According to HSE06, As on Si's site next to interstitial H in 4H-SiC (P63mc) (on the hexagonal site of Si, net spin 0 μB at charge +2 and 1 μB at charge +1, in a metastable form at charge +1) (remark: one charge is never the lowest (negative U); the pair isn't bound at some charges) has an E(+2/+1) - E_VBM of 2.02 eV and an E_CBM - E(+2/+1) of 1.12 eV. At the LDA on r2SCAN+rVV10 geometries level, (0001)-oriented wurtzite Al0.67Sc0.33N between shorted (111)-oriented platinum electrodes (thickness 8 cation planes, zigzag-ordered alloy, fcc Pt electrode strained to the film, abrupt single-domain model, top-interface electrode layer adjacent to the film made entirely of Ta, polarization oriented toward the top interface) (remark: not checked against measurements; an electrode reconstructed) shows an out-of-plane E-field in the film (negative if depolarizing) of -0.4 MV/cm. At the PBEsol on r2SCAN geometries level, amorphous MgAl2O4 with one added Ni atom (net charge 0, mean of the cells) (remark: not checked against measurements; a learned potential made the glass) shows a migration barrier over 10 Å from the lowest-energy site of 2.26 eV. According to LAK on r2SCAN geometries, an O atom (bonded to 1 In, 1 Ga and 1 Zn; 2.98 Å from the defect) at an O vacancy with one H 2.7 Å away (charge -1; as H on metal; the missing O was bonded to 2 In and 2 Zn; the metals nearest to the vacant site are In at 1.7 Å, Zn at 1.9 Å, In at 2.0 Å, Zn at 2.7 Å and Ga at 3.6 Å) in amorphous mixed oxide of indium, gallium and zinc in the atomic proportions 5:1:6 (remark: such values missed their lab check; a learned potential made the glass; it may ionize in a larger cell; metals trap two of the electrons, and in HSE06 such forms are almost never as stable as charge +1) has a ¹⁷O QCC (C_Q) of 4.22 MHz.